Q: What does MACE-MPA-0 (machine-learned potential) give for CoNi3Cu2 [P3m1] (remark: without LO-TO splitting)?
A: The highest Γ-point phonon frequency is 272 cm-1.

Q: What does rev-vdW-DF2 give for Ge2 Sb2 Se5 [#160]?
A: The frequency of the lowest Γ-point optical mode (negative values denote imaginary frequencies) is 26.84 cm-1.

Q: What does MS-B86bl give for Al2 Ga1 Y1 [#123]?
A: The ΔEf is -0.46 eV/atom.

Task: estimate the GW (G₀W₀@HSE06) result for O12 Pb1 Sr4 Zr3 [#229].
Answer: calculated band gap Eg 4.72 eV